Calculated properties

monoclinic HfTaS2Se2 (C2/m, #12), under biaxial strain of -0.75% in the (100) plane by LDA -> mean density of states in a window of roughly ±0.2 eV centred on EF 0.356 states/eV per atom
orthorhombic TiRuNi3In3 (Amm2, #38) by PBEsol -> mean density of states in a window of roughly ±0.2 eV centred on EF 0.702 states/eV per atom
trigonal Sn4FeAl2O (P-3m1, #164) by GAM -> mean density of states in a window of roughly ±0.2 eV centred on EF 0.564 states/eV per atom, spin polarization near the Fermi level -42.57 %, maximum site-projected spin moment 2.918 μ_B
tetragonal yttrium disilicide (YSi2) (I41/amd, #141), at the lattice parameters of USi2 by PBEsol -> mean density of states in a window of roughly ±0.2 eV centred on EF 0.427 states/eV per atom
monoclinic Ge2TeSe6 (C2/m, #12), under biaxial strain of +1.6% in the (010) plane by HSE06 -> mean density of states in a window of roughly ±0.2 eV centred on EF 0.065 states/eV per atom
orthorhombic zirconium monosilicide (ZrSi) (Cmmm, #65), at the lattice parameters of TiSi by LDA -> mean density of states in a window of roughly ±0.2 eV centred on EF 0.318 states/eV per atom, Fermi velocity averaged over the Fermi surface 8.107 10⁵ m/s
orthorhombic titanium monosilicide (TiSi) (Cmmm, #65), uniaxial [001] strain of +0.5% by GW (G₀W₀@PBE) -> mean density of states in a window of roughly ±0.2 eV centred on EF 0.528 states/eV per atom, Fermi velocity averaged over the Fermi surface 4.700 10⁵ m/s
tetragonal Sc2FeGa4Sn2 (I4/mmm, #139), under biaxial strain of +0.75% in the (001) plane by HSE06 (remark: doubtful) -> mean density of states in a window of roughly ±0.2 eV centred on EF 0.203 states/eV per atom
PtCo3Al4 (P4/mmm) by vdW-DF3-opt1 -> mean density of states in a window of roughly ±0.2 eV centred on EF 0.334 states/eV per atom
Ti2GaC MAX phase, under biaxial strain of +3% in the (11-20) plane by LDA -> mean density of states in a window of roughly ±0.2 eV centred on EF 0.365 states/eV per atom
cubic Fr2AgCl6 (Fm-3m, #225), under 4.5 GPa pressure by HSE06 -> mean density of states in a window of roughly ±0.2 eV centred on EF 0.276 states/eV per atom
Cs2NbI6 (Fm-3m), +2.4% biaxial strain in the (110) plane by PBEsol (remark: doubtful: a missing or small moment may come from starting with too little spin, or none) -> mean density of states in a window of roughly ±0.2 eV centred on EF 1.023 states/eV per atom
tetragonal Ti3Ga (I4/mmm, #139), under biaxial strain of +1% in the (001) plane by WC -> mean density of states in a window of roughly ±0.2 eV centred on EF 0.977 states/eV per atom, Fermi velocity averaged over the Fermi surface 2.440 10⁵ m/s
orthorhombic TaMoIr2Co4 (Cmmm, #65), under uniaxial strain of +1.5% in the [001] direction, other dimensions fixed by r2SCAN -> mean density of states in a window of roughly ±0.2 eV centred on EF 0.452 states/eV per atom, spin polarization near the Fermi level -39.03 %, maximum site-projected spin moment 0.890 μ_B
trigonal MgHg2Se3 (P-3m1, #164) by SCAN+rVV10 -> mean density of states in a window of roughly ±0.2 eV centred on EF 0.411 states/eV per atom
monoclinic PdCo3SiGe3 (Cm, #8), (100) plane strained biaxially by -2.4%, remaining dimensions unchanged by r2SCAN -> mean density of states in a window of roughly ±0.2 eV centred on EF 0.461 states/eV per atom, mean in-plane stress (negative in compression) -10.02 GPa